Simulation summary

K3TlPa2Se6 in C2/m by r2SCAN+rVV10 -> effective mass of electrons along the crystallographic b axis 6.0 m₀, electron effective mass along a direction 14° from the reciprocal axis c* 22 m₀
C10H12O2S4W in P-1 by r2SCAN+rVV10 -> tungsten electric field gradient (V_zz) -36.3 ×10²¹ V/m², W-site field-gradient asymmetry parameter 0.29
Na3LiTcO5 in P-1 by DFT-HSE06 -> calculated smallest valence-to-conduction band separation at the same k-point 1.89 eV
ordered BaZr0.125Ti0.875O3 in I4mm by DFT-r2SCAN -> dE_g/dP 12.3 meV/GPa, calculated V(dE_g/dV) -1.50 eV, bulk modulus 122 GPa
Am(NO3)(SO4)·3H2O in P21/m by r2SCAN+rVV10 -> calculated smallest valence-to-conduction band separation at the same k-point 0.73 eV, calculated energy gap including spin-orbit interaction 0.49 eV
TlCdSeCl in P3m1 by DFT-HSE06 -> calculated energy gap 2.32 eV
C10H8BrNO3 in P2_1 by r2SCAN+rVV10 -> formation enthalpy -0.13 eV per atom
BaSrPuN3 in C2/c by DFT-r2SCAN -> depth of the opposite-spin VBM below the overall VBM 0.30 eV, energy of the other spin channel's band edge above the conduction band minimum 0.67 eV